Crystal	Symmetry	Case	Theory	Remark	ω_max(Γ) [1/cm]
AlAsSiSe	P3m1	-	HSE06+D3	without LO-TO splitting	507
Nb1 O7 Sc2 Si1	Cm	with the lattice vectors of Sc2NbVO7	DFT (PBEsol)	without LO-TO splitting	978
Cd1 S3 Si1	R-3	with the lattice vectors of ZnSiS3	rVV10	without LO-TO splitting	451
ScPt2Zn3	P6/mmm	+0.5% biaxial strain in the (0001) plane	PET-MAD-S 1.6 (machine-learned potential)	without LO-TO splitting	293
Ga1 Mg1 Ti1 Zn1	Pmmm	-	DFT (PBEsol)	without LO-TO splitting	324
1T-vanadium(IV) telluride	P-3m1	biaxial ε∥ = -3%, (0001) plane	r²SCAN+D3(BJ)	without LO-TO splitting	280
Hg1 Ni1	Pm-3m	biaxial ε∥ = -2.25%, (001) plane	r2SCAN meta-GGA	without LO-TO splitting	185
LiGaS2	I-42d	-	r2SCAN meta-GGA	without LO-TO splitting	380